Computed values

crystal, symmetry, system, theory, remark, maximum zone-center phonon frequency (no LO-TO splitting) [cm^-1]
Ga4Na, I4/mmm, under uniaxial strain of -0.5% in the [001] direction, PBEsol, without LO-TO splitting, 252
Ca2OI2, Cmmm, -, PBEsol, without LO-TO splitting, 363
InScN2, R-3m, -2% isotropic strain within the (0001) plane, MACE-MPA-0 (machine-learned potential), without LO-TO splitting, 522
Ga3BP3Sb, Pmm2, -, LDA, without LO-TO splitting, 574